With DFT-LDA, we obtain for ZrRhAl5 (space group P4/mmm) (-0.8% biaxial strain in the (100) plane) a calculated band-gap energy of 0.00 eV.
Calculations on cubic Pd$_7$Ag (space group Fm-3m) with LDA+SOC yield a mean density of states in a window of roughly ±0.2 eV centred on E$_F$ of 1.588 states/eV per atom, a G$_{VRH}$ of 60.55 GPa, an isotropic Young's modulus in the Voigt–Reuss–Hill (VRH) scheme of 166.0 GPa, a C11 of 259.7 GPa, a C12 of 192.1 GPa and a C44 of 89.42 GPa.
With SevenNet-0 (machine-learned potential), we obtain for monoclinic Sr$_3$MoS$_6$ (space group C2/m) (remark: doubtful: it relaxed to a cell whose proportions differ from the given one's by over 8%) a formation energy from the elements of -1.32 eV atom⁻¹.
Calculations on tetragonal MgZnSe$_2$ (space group P4/mmm) with SCAN yield a mean density of states in a window of roughly ±0.2 eV centred on E$_F$ of 0.237 states/eV per atom and an average band velocity magnitude at E$_F$ of 2.864 10⁵ m/s.
With AM05, we obtain for Rb3TaSe4 (space group I-43m) a formation energy from the elements of -1.19 eV atom⁻¹.
Calculations on perovskite KTaO$_3$ (shear strain of +0.75% between the [110] and [001] directions) with HSE06 hybrid DFT yield a calculated band-gap energy of 3.49 eV. Experimentally, unstrained KTaO3 (Pm-3m) has a band gap of 3.42 eV.
With DFT (PBEsol), we obtain for orthorhombic Sc$_2$Nb$_6$AsP$_3$ (space group Amm2) a formation energy from the elements of -0.88 eV atom⁻¹.
Calculations on trigonal VW$_3$S$_4$Te$_4$ (space group P3m1) with PBEsol+DMFT yield a largest local d moment surviving at long times in the paramagnet of 0.873 μ_B, a largest equal-time local magnetic moment of any d shell of 2.108 μ_B and a quasiparticle mass enhancement 1/Z of 1.502.
Calculations on tetragonal Y$_2$PdCu$_3$Ga$_4$ (space group P-4m2) with HSE12s yield a V/N of 17.5 Å³/atom.
Calculations on triclinic C$_{11}$H$_{24}$Cl$_6$In$_2$Te$_2$ (space group P-1) with DD-RSH-CAM yield a calculated band-gap energy of 6.22 eV.
Calculations on cubic WNi$_7$ (space group Fm-3m) with DFT (PBEsol) yield a formation energy from the elements of 0.00 eV atom⁻¹.
Calculations on orthorhombic AlIn$_2$Sb$_3$ (space group Imm2) with r2SCAN meta-GGA yield a mean density of states in a window of roughly ±0.4 eV centred on E$_F$ of 0.320 states/eV per atom.
With DFT-LDA, we obtain for tetragonal CoPt$_6$In (space group P4/mmm) (remark: not the ground state) a V/N of 14.7 Å³/atom.
With r2SCAN meta-GGA, we obtain for GeSn3 (space group Pmmn) a density ρ of 5.564 g/cm^3, an average nearest-neighbor distance of 2.664 angstrom, a lattice parameter a of 4.483 angstrom, a lattice parameter b of 8.978 angstrom, a cell length c of 6.358 angstrom and a mean bond length between the Sn site and its 4 nearest neighbours of 2.776 angstrom.
With r2SCAN meta-GGA, we obtain for Sc4ZrSe (space group C2/c) a density ρ of 3.990 g/cm^3, an average nearest-neighbor distance of 2.718 angstrom, a lattice parameter a of 15.86 angstrom, a lattice parameter b of 5.972 angstrom, a cell length c of 6.367 angstrom and a cell angle beta (conventional cell) of 104.9 deg.
Calculations on cubic LiVPtHg (space group F-43m) with r2SCAN meta-GGA yield a C44 of 60.26 GPa, a VRH Poisson's ratio of 0.399, a longitudinal acoustic velocity (polycrystalline average) of 3.900 km s⁻¹, a transverse acoustic velocity v$_T$ in polycrystalline form of 1.599 km s⁻¹ and a θ$_D$ from elastic constants of 217.9 K.
With PET-OMat-S (machine-learned potential), we obtain for cubic PuRu (space group Pm-3m) (+1.6% uniaxial strain parallel to [110]) a lowest Γ-point phonon frequency excluding acoustic modes (imaginary reported as negative) of 113.9 1/cm.
Calculations on monoclinic ScAlN$_2$ (space group C2/m) (with the lattice vectors of InAlN$_2$) with r2SCAN meta-GGA yield an average nearest-neighbor distance of 2.124 angstrom and a mean bond length between the Sc site and its 6 nearest neighbours of 2.238 angstrom.
With DFT (PBEsol), we obtain for Fe14AlPb (space group Cmmm) (on the lattice of Fe14AlGe) a bulk elastic modulus of 223 GPa.
Calculations on cubic Ba$_2$Ru$_2$O$_7$ (space group Fd-3m) with DFT (PBEsol) yield a V/N of 13.5 Å³/atom.
Calculations on monoclinic W$_2$Mo$_2$SeTe$_7$ (space group Cm) with HSE06 hybrid DFT yield a calculated band-gap energy of 1.17 eV.
With vdW-DF-cx, we obtain for rhombohedral Ti$_3$VTe$_6$ (space group R-3) (remark: doubtful: it includes the strain energy of another functional's geometry) a formation energy from the elements of -0.63 eV atom⁻¹.
With HSE06 hybrid DFT, we obtain for rhombohedral Mn$_6$Te$_5$S (space group R3) (+1.6% uniaxial strain parallel to [11-20]) a net magnetic moment μ of 0.00 μB per atom.
With DFT (PBEsol), we obtain for monoclinic Pb$_2$GeS$_4$ (space group P2$_1$/m) a formation energy from the elements of -0.47 eV atom⁻¹.